First-principles data

When Cs2CuSnTeSe3 (space group Cm) is calculated with DFT (PBEsol), the near-Fermi-level density of states (DOS, window half-width ≈ 0.2 eV) is 0.616 states/eV per atom, the spin polarisation of the electronic states near the Fermi level is -23.01 % and the maximum spin magnetic moment on a single atom is 0.201 μ_B.
We ran DFT (r2SCAN) on BaYCuTe2Se (space group No. 36) and found that its hole eff. mass (directional harmonic avg.) is 0.407 m0.
When TiFe2Ga (space group P4/mmm) is calculated with MACE-MPA-0 (machine-learned potential), the compression modulus is 161 GPa.
When VMoB3 (space group No. 38) (Amm2 site ordering, fraction of unlike pairs = 39%) is calculated with DFT (PBEsol), the near-Fermi-level density of states (DOS, window half-width ≈ 0.4 eV) is 0.389 states/eV per atom and the configurational energy (C2/m ordering taken as zero) is 20.41 meV per atom.
When La3BiSe2 (space group P-3m1) (+1% biaxial strain in the (0001) plane) is calculated with DFT (r2SCAN), the calculated bandgap is 0.00 eV.
When CClF3 (space group Cmc21) is calculated with HSE06+D3, the calculated bandgap is 8.69 eV.
When manganese niobate (MnNb2O6) (space group No. 136) (at the lattice parameters of CuNb2O6) is calculated with hybrid DFT (HSE06), the calculated bandgap is 2.16 eV.
When Cr8Co (space group No. 139) (+1.5% (001) biaxial strain) is calculated with DFT (PBEsol), the atomic volume is 11.3 A^3/atom.
We ran DFT (r2SCAN) on TaNbO5 (space group Pm) (+0.8% biaxial strain in the (001) plane) and found that its maximum distance from Ta to its first-shell neighbors is 2.163 Å and its strain component in the direction normal to (001) is -0.524 %.
When Fe7TlN2 (space group No. 123) is calculated with PET-OMat-S (machine-learned potential), the E_form is 0.03 eV/atom.
We ran HSEsol on MgAl2TiO6 (space group P-3m1) and found that its calculated bandgap is 1.21 eV.
When NiPt5Cu4 (space group No. 123) is calculated with DFT (PBEsol), the minimum optical phonon frequency ω_min at the Γ point (imaginary modes negative) is 43.14 1/cm.